Within r2SCAN, of the electrons alone, TlF (space group Cmcm) is found to have a birefringence of 0.042 and a refractive index of 2.016. As measured, TlF (Pbcm) has a refractive index of 2.055 (at 589 nm). RuSc3C4 (space group Immm) was studied in r2SCAN meta-GGA, where its energy above competing phases equals -93 meV/atom and its states at Fermi level equals 0.32 per eV per atom.